First-principles data

Within ωB97M-V//ωB97X-D3(BJ), gaseous MoO2Cl2(thf) (name: dichlorodioxo(tetrahydrofuran)molybdenum) is found to have a Mo 4d share of the extra electron's orbital in the fragmented anion of 60 %, a Cl 3p share of the extra electron's orbital in the fragmented anion of 17 %, a O 2p share of the extra electron's orbital in the fragmented anion of 16 %, a share of the extra electron's orbital in the fragmented anion that lies outside the free atoms' occupied shells of 5 % and a root-mean-square radius of the extra electron's orbital in the fragmented anion of 1.6 Å.